First-principles data

Within r²SCAN, orthorhombic B2CS (space group Pmc2_1, No. 26) is found to have a G of 222 GPa and a Young's modulus of 497 GPa.

trigonal Ga3Tl2Li3K4F18 (space group P-3m1, No. 164) was studied in r²SCAN, where its G equals 26 GPa and its Young's modulus equals 68 GPa.

Within r2SCAN+rVV10, zircon-type ScAsO4 (space group I41/amd) is found to have a G of 79 GPa and a Young's modulus of 204 GPa.

triclinic W2CdCa11O12F12 (space group P1, No. 1) was studied in r2SCAN+rVV10, where its G equals 49 GPa and its Young's modulus equals 128 GPa.